| crystal | space group | experimental value | functional | result |
|---|---|---|---|---|
| WC-type CCr | - | - | DFT-PBE | ΔE_f -0.03 eV/atom |
| FeO₄V | #109 | FeO4V (P-1): density 3.68 g/cm³ | r²SCAN+U | mass per unit volume 4.69 g/cm³; E_compound − E_competing phases 88 meV/atom |
| CdZnSiTe4 | I-4 | - | DFT (r2SCAN) | mass per unit volume 5.39 g/cm³; E_compound − E_competing phases 10 meV/atom; cohesive energy per atom 2.69 eV/atom |
| Ca₄N₃Sr₂ | #12 | - | r²SCAN+rVV10 | ΔE_f -0.84 eV/atom |